Computed values

PET-MAD-S 1.6 (machine-learned potential) run on BiO3Sc (Cc), -3.6% biaxial strain in the (100) plane, other dimensions held (remark: doubtful) finished: strain energy per atom = 27.34 meV/atom, average of the two in-plane principal stresses (tension taken as positive) = -9.751 GPa